Calculated properties

compound & case & method & remark & result \\
\hline
hydroxylated low-cristobalite SiO$_{2}$(101) with 4.9 non-geminal silanols per nm² & etch step (*O)SiF3 + HF(g) → *OH + SiF4(g) (HF breaking the last Si-O back bond, with a neighbouring group of the surface as the proton's relay; once the site has reacted with 2 HF), in-plane supercell area: 1.63 nm2 & ωB97M-V//r2SCAN+rVV10 & not checked against measurements & reactant adsorption energy before reaction (negative means binding) -0.63 eV; ΔE$_{r}$ from isolated reactants to desorbed products -0.08 eV; energy of reaction at the most favorable site found, from isolated reactants to desorbed products -0.13 eV; ΔE from separated reactants to adsorbed products, prior to desorption -0.43 eV; energy to desorb the gaseous product 0.35 eV \\
clean Si(001)-(2×1) with rebonded SB steps & reaction SiH3CH3(g) → SiH2CH3* + H* (dissociative adsorption) at two neighbouring rebonded atoms at a step's foot (bare Si and bare Si), 4.73 nm² simulation cell & r2SCAN+rVV10 & not checked against measurements; other bonds change too; the steps were kept buckled, though a level form with spins is lower in some methods & reactant adsorption energy (negative if bound) -0.69 eV \\
clean Si(001)-2×1 & reaction SiH4(g) → SiH3* + H* (dissociative adsorption; SiH3 goes to the As atom and H to the Si atom) at the two atoms of one dimer (bare Si and bare As), 2.36 nm² cell & HSE06-D3(BJ)//r2SCAN+rVV10 & not checked against measurements; its electronic state is in doubt & reactant adsorption energy (negative if bound) -0.07 eV; reaction energy with the separated reactants as the zero of energy, to the product -1.38 eV \\
aminated monoclinic HfO2(001), with 3.8 bridging NH2 and 3.8 bridging OH per nm² & etch step *Hf + *NH2 + HF(g) → *Hf-F + NH3(g) (HF turning NH2 into NH3), 1.06 nm² cell & rev-vdW-DF2//r2SCAN+rVV10 & not checked against measurements; the surface is metastable, as it has a lower form & reactant adsorption energy before reaction (negative means binding) -0.33 eV; ΔE$_{r}$ from isolated reactants to desorbed products -0.32 eV; energy of reaction at the most favorable site found, from isolated reactants to desorbed products -1.03 eV; ΔE from separated reactants to adsorbed products, prior to desorption -1.39 eV \\
hydroxylated α-Al$_{2}$O$_{3}$(0001) with 15.3 bridging OH/nm² & reaction O-SiMe3* + NH3 → O-H* + SiMe3(NH2) (inhibitor's displacement; following O-H* + SiMe3(NMe2) → O-SiMe3* + HNMe2; the grafted Si is bonded to one O of the surface), 1.37 nm² simulation cell & rev-vdW-DF2//r2SCAN+rVV10 & not checked against measurements & reactant adsorption energy (negative if bound) -0.47 eV; reaction energy after desorption of the gaseous product, relative to the separated reactants 0.51 eV; energy of the adsorbed products relative to the separated reactants, before desorption -0.20 eV; desorption energy of the volatile product 0.71 eV \\
β-Si$_{3}$N$_{4}$ (0001) surface with NH$_{2}$ and NH densities of 6.0 and 6.0 nm⁻², respectively & reaction N-H* + Si2Cl6 → N-SiCl3* + SiHCl3 (first ligand exchange; SiCl3 = trichlorosilyl), 1.50 nm² simulation cell & rev-vdW-DF2//r2SCAN+rVV10 & not checked against measurements; other bonds change too & reactant adsorption energy (negative if bound) -0.72 eV \\
otherwise hydrogen-covered 4H-SiC(000$\bar{1}$) & reaction C2H2(g) → C2H2* (addition to dangling bonds; one C atom bonds to the bare site) at a bare C atom, H bonded to a neighbouring C, A = 0.98 nm² per cell & rev-vdW-DF2//r2SCAN+rVV10 & not checked against measurements & reactant adsorption energy (negative if bound) -0.23 eV; reaction energy with the separated reactants as the zero of energy, to the product -1.28 eV \\
otherwise H-covered Si0.5Ge0.5(001)-2×1 & reaction Ge2H6(g) → GeH3* + GeH3* (dissociative adsorption) at the two atoms of one dimer (bare Si and bare Si), 2.46 nm² cell & ωB97M-V//r2SCAN+rVV10 & not checked against measurements; one random arrangement of the alloy & reactant adsorption energy (negative if bound) -0.63 eV; reaction energy with the separated reactants as the zero of energy, to the product -2.77 eV \\
monolayer h-BN & reaction MoCl5 → MoCl4* + Cl* (dissociative adsorption), computational cell spanning 1.35 nm^2 & rev-vdW-DF2//r2SCAN+rVV10 & not checked against measurements & E$_{ads}$ before reaction (negative = bound) -0.51 eV \\
defective α-AlF$_{3}$(01$\bar{1}$2) surface with one AlF$_{3}$ added as an ad-unit & ligand transfer F* + SiCl4 → Cl* + SiFCl3, which hands Cl to the added Al atom (originally bonded to 5 F; already with 1 Cl in place of as many F), in-plane supercell area: 1.92 nm2 & rev-vdW-DF2//r2SCAN+rVV10 & not checked against measurements & reactant adsorption energy before reaction (negative means binding) -0.48 eV; ΔE$_{r}$ from isolated reactants to desorbed products 0.03 eV; ΔE from separated reactants to adsorbed products, prior to desorption -0.80 eV; energy to desorb the gaseous product 0.82 eV \\
otherwise clean GaN(10$\bar{1}$0) surface & reaction Zn(C2H5)2(g) + NH2* → NH(ZnC2H5)* + C2H6(g) (exchange with a surface group; the two bonds swap partners) at a surface Ga atom, H bonded to a neighbouring N, A = 1.32 nm² per cell & RPBE//r2SCAN+rVV10 & not checked against measurements & reactant adsorption energy (negative if bound) 0.44 eV; reaction energy after desorption of the gaseous product, relative to the separated reactants -0.76 eV; energy of the adsorbed products relative to the separated reactants, before desorption -0.55 eV; desorption energy of the volatile product -0.21 eV \\
clean Pt(111) slab & etch step CH3Cl(g) → CH3 (on 1 Pt) + Cl (on 3 Pt) (CH3Cl breaking its C-Cl bond), in-plane supercell area: 1.07 nm2 & r2SCAN+rVV10 & not checked against measurements; its electronic state is in doubt & reactant adsorption energy before reaction (negative means binding) -0.63 eV; reaction energy with the separated reactants as the zero of energy -1.56 eV \\
amorphous InGaZnO$_{4}$ with an unpassivated surface & etch step HF(g) → F (on 1 Ga) + H (on 1 O) (HF splitting its H-F bond, starting over Ga and O), in-plane supercell area: 1.16 nm2 & r2SCAN+rVV10 & not checked against measurements; one patch of a glass that a learned potential made & reactant adsorption energy before reaction (negative means binding) -0.58 eV; reaction energy with the separated reactants as the zero of energy -1.83 eV \\
clean Si0.25Ge0.75(001)-2×1 & reaction SiH4(g) → SiH3* + H* (dissociative adsorption) at the two atoms of one dimer (bare Si and bare Si), 2.51 nm² cell & RPBE//r2SCAN+rVV10 & not checked against measurements; one random arrangement of the alloy & reactant adsorption energy (negative if bound) 0.07 eV; reaction energy with the separated reactants as the zero of energy, to the product -1.60 eV \\
otherwise H-terminated Ge(001)-(2×1) & reaction SiCl2(g) → SiCl2* (addition to dangling bonds; the Si atom bridges the two sites) at the two atoms of one dimer (bare Ge and bare Ge), 2.56 nm² simulation cell & RPBE//r2SCAN+rVV10 & not checked against measurements; one of the step's bonds has already formed & reactant adsorption energy (negative if bound) -0.44 eV \\
fluorinated hexagonal wurtzite (P6_3mc) ZnO(10$\bar{1}$0) with 11.9 F/nm² & ligand transfer F* + Ga(CH3)3 → CH3* + GaF(CH3)2, which hands CH3 to a top Zn atom (originally bonded to 4 F and 1 O), in-plane supercell area: 1.34 nm2 & HSE06-D3(BJ)//r2SCAN+rVV10 & not checked against measurements; the surface is metastable, as it has a lower form & reactant adsorption energy before reaction (negative means binding) -0.77 eV; ΔE$_{r}$ from isolated reactants to desorbed products 0.26 eV; ΔE from separated reactants to adsorbed products, prior to desorption -1.08 eV; energy to desorb the gaseous product 1.34 eV; energy of the separated products relative to the separated reactants, in the most stable surface configuration found 0.16 eV \\
clean Ir(111) slab & etch step CCl4(g) → CCl (on 1 Ir) + Cl (on 1 Ir) + 2 Cl (each on 3 Ir) (CCl4 breaking its C-Cl bond), in-plane supercell area: 1.02 nm2 & rev-vdW-DF2//r2SCAN+rVV10 & not checked against measurements & reactant adsorption energy before reaction (negative means binding) -0.55 eV; reaction energy with the separated reactants as the zero of energy -3.23 eV \\
(01$\bar{1}$2)-oriented InF$_{3}$ surface & ligand transfer F* + GeCl4 → Cl* + GeFCl3, which hands Cl to a top In atom (originally bonded to 6 F), in-plane supercell area: 1.17 nm2 & rev-vdW-DF2//r2SCAN+rVV10 & not checked against measurements & reactant adsorption energy before reaction (negative means binding) -0.33 eV; ΔE$_{r}$ from isolated reactants to desorbed products -0.23 eV; ΔE from separated reactants to adsorbed products, prior to desorption -0.42 eV; energy to desorb the gaseous product 0.19 eV \\
GaAs(100)-(2×2), ending in As dimers with one H each & etch step *AsH + HF(g) → F (on 2 Ga) + *AsH-H (HF splitting its H-F bond), in-plane supercell area: 1.28 nm2 & HSE06-D3(BJ)//r2SCAN+rVV10 & not checked against measurements & reactant adsorption energy before reaction (negative means binding) -0.28 eV; reaction energy with the separated reactants as the zero of energy 0.08 eV \\